According to DFT (PBEsol), InGa$_{3}$As$_{2}$SbP [Pm] (remark: without LO-TO splitting) has an ω$_{max}$(Γ) of 317 cm⁻¹. At the PET-OMAD-S (machine-learned potential) level, PdPt$_{3}$Zn$_{4}$ [P4/mmm] (in the PdAu$_{3}$Zn$_{4}$ lattice) (remark: without LO-TO splitting) shows an ω$_{max}$(Γ) of 179 cm⁻¹.